| formula | space group | system | functional | result |
|---|---|---|---|---|
| Y2HfSiO7 | Cm | (0 1 0) facet, thickness t = 4.6 Å | GGA-PBEsol | surface formation energy 1.31 J m-2 |
| IrPtGeSi | Pmc21 | neutral N interstitial (N_i), 32-atom supercell | GGA-PBEsol | largest displacement of a host atom 0.408 Å |
| Mn3SnN | R-3m | substitutional O on the N site (ON), site fraction 1/6 | GGA-PBE | DOS near EF (about ±0.4 eV) 0.670 states/eV per atom; cell spin magnetic moment 0.000 μB; maximum local spin moment 2.490 μB |
| In4GaSb5 | R3m | (11-20) facet, thickness t = 4.6 Å | GGA-PBE | mean nearest-neighbour distance 2.774 Å; z_max − z_min of the slab's atomic positions 3.046 Å; shortest nearest-neighbor distance 2.646 Å |